Computed values

scalar-relativistic CCSD(T) gives the Ti–Sn pair (neutral atoms, isolated) (state: lowest found, energy reference: free atoms) (remark: not checked against measurements) a V(r = 1.2 Å) of 72.57 eV, a V(r = 1.3 Å) of 48.60 eV, a V(r = 1.4 Å) of 32.44 eV, a V(r = 1.5 Å) of 21.40 eV, a V(r = 1.6 Å) of 14.09 eV and a V(r = 1.8 Å) of 5.575 eV.
r²SCAN ΔSCF on r²SCAN+rVV10 geometries gives a Hf atom (in C12H30HfN3; bonded to 3 N, and to 2 N of the surface) of the adsorbed product of the step N-H* + Hf(NEt2)4 → N-Hf(NEt2)3* + HNEt2 on β-Si3N4 (0001) facet functionalized with NH2 at 6.0/nm² and NH at 6.0/nm² (adsorption density 0.67 nm⁻²) (remark: its lab check passed, but had no case like this; its calibration, in a metal, may not carry over; the product may have lower forms; less sure for a transition metal in a compound) a Hf 4f7/2 core ionization energy (relative to the vacuum level of the surface with no adsorbate, calibrated using one experimental peak) of 19.33 eV.
r²SCAN-D4//ωB97X-D3(BJ) predicts that the gas-phase dissociative ionization e⁻ + AlMe(iPr) → Al(iPr)⁺ + CH3 + 2 e⁻ (remark: not checked against measurements) has a thermochemical reaction threshold ΔE(0 K) of 9.02 eV.
ωB97M-V//ωB97X-D3(BJ) predicts that the gas-phase dissociative electron attachment e⁻ + OEt → C2H5 + O⁻ (parent molecule: ethoxyl radical) (remark: not checked against measurements; a structure keeps a stray imaginary mode) has a thermochemical reaction threshold ΔE(0 K) of 2.56 eV.
scalar-relativistic r²SCAN predicts that the Fe–Os pair (neutral atoms, isolated) (lowest electronic state found, head-on collision, vs. center-of-mass energy) (remark: not checked against measurements; lacks spin-orbit coupling, which matters here) has a distance of closest approach at 1 eV of 1.654 Å, a distance of closest approach at 3 eV of 1.576 Å, a distance of closest approach at 10 eV of 1.434 Å, a distance of closest approach at 30 eV of 1.264 Å and a distance of closest approach at 100 eV of 1.051 Å.
r2SCAN gives interstitial F in Ni3Al in Pm-3m (most stable site, F next to 1 Al and 3 Ni) (remark: run without spin, though r2SCAN would give the crystal moments) a shortest F-Al interatomic distance of 1.75 Å, a shortest F-Ni interatomic distance of 1.89 Å and a distance between the F atom and the closest Al site of the perfect lattice of 1.44 Å.
RPBE//r²SCAN+rVV10 gives a neutral Ge atom on Ga's site in clean GaN(11-20) (1.14 nm² cell) (remark: r2SCAN+rVV10 missed its lab check; the reference has a trapped carrier, so it depends on that one's depth) a segregation energy from the fifth atomic layer to the top atomic layer (negative if favourable) of -1.17 eV, a segregation energy from the fifth atomic layer to the second atomic layer (negative if favourable) of -0.51 eV, an energy of segregation to atomic layer 3 from atomic layer 5 (negative values favor segregation) of -0.34 eV and a segregation energy from the fifth atomic layer to the fourth atomic layer (negative if favourable) of -0.13 eV.
r²SCAN on r²SCAN+rVV10 geometries predicts that an O atom (in HO2; bonded to H and O, and to Zn of the surface) of reacted H2O2 (split into HO2 (on Zn) and H (on O)) on bare amorphous InGaZnO4 (coverage 0.86 per nm²) (remark: one small patch, and a learned potential made the glass; other products may be lower) has a ground-state Bader charge of O of -0.76 e.